## Ta(110)/w-ZnO(0001)/Ta(110) capacitor in short circuit, 8 cation planes thick, bcc Ta strained to fit the film, single domain, planes counted from the interface that the polarization points away from
r2SCAN+rVV10 results
remark: not checked against measurements; an electrode reconstructed; an interface reacted
average cation charge from Bader analysis in cation layer 1: 0.43 e
average cation charge from Bader analysis in cation layer 2: 1.25 e
average cation charge from Bader analysis in cation layer 3: 1.26 e
average cation charge from Bader analysis in cation layer 4: 1.26 e
average cation charge from Bader analysis in cation layer 5: 1.26 e
average cation charge from Bader analysis in cation layer 6: 1.26 e

## oxygen-assisted abstraction Ru(CH$_2$CHCHCH$_2$)(CO)$_3$* + O* → Ru(CH$_2$CHCHCH)(CO)$_3$* + OH* on Ru(0001) precovered with 10.1 O per nm², 1.59 nm² cell
rev-vdW-DF2 results
remark: this method missed its lab check on clean surfaces' barriers; the clean surface's cell may differ in width; it binds differently on the clean surface
coverage-induced shift of the transition-state energy from its clean-surface value, both relative to the gas phase: 2.63 eV

## Ag(111) surface, no adsorbates or surface termination groups, reaction AlMe3 → AlMe2* + Me* (dissociative adsorption), 1.15 nm² cell
r2SCAN+rVV10 results
Bader charge of reacting Al (TS): 2.00 e
Bader charge of reacting C (TS): -0.25 e

## Sn on Si(111) fully capped with CH$_3$ (one per top Si atom), single-adatom limit, unreacted with the surface
GGA-PBEsol results
remark: the same calculation in r2SCAN+rVV10 missed its lab check; the program warned about an electronic state
binding energy relative to the free atom (positive = bound): 0.36 eV

## WS2, recoiling W atom, 2H polytype, bonded to 6 S, 150-atom cell at 0 K, at r2SCAN+rVV10's lattice, kicked along [0.69 0.31 -1 -0.51], 31° from pointing at a bonded neighbour, on a line that passes 1.2 Å from the S atom 2.1 Å ahead, one trajectory after a recoil of 17.2 eV
RPBE on r2SCAN geometries results
remark: not checked against measurements
stored energy of the relaxed damage: 9.38 eV

## clean (0001) surface of β-Si$_3$N$_4$, C atom (bonded to O and Mo, and to N of the surface; one of 2 alike) of intact adsorbed Mo(CO)6, coverage 0.67 per nm²
PBEsol ΔSCF on r2SCAN+rVV10 geometries results
remark: its lab check passed, but had no case like this; the surface is metastable, as it has a lower form; at best metastable, as a reacted form is lower; less sure, as electrons probably drifted into a level that the hole pulls down
C 1s binding energy (referenced to the vacuum level of the adsorbate-free surface, calibrated to one measured line): 292.49 eV

## Al/Cl co-substituted polar orthorhombic Hf$_{0.5}$Zr$_{0.5}$O$_2$, Al at 6.25% of the cation sublattice and Cl at 3.12% of the anion sublattice, stress-free, one quasi-random Hf15Zr15Al2O62Cl2 cell
DFT-LDA results
remark: not checked against measurements
tr(ε$_∞$)/3: 5.25

## w-AlN, point defect Ir$_{\mathrm{Al}}$, net spin 0 μB at charge +2 and 1 μB at charge +1
DD-r2SCAN results
remark: such values missed their lab check
emission linewidth at 0 K for electron capture by the +2 charge state: 0.55 eV
PL band width W(0 K) for hole capture by the +1 state: 0.53 eV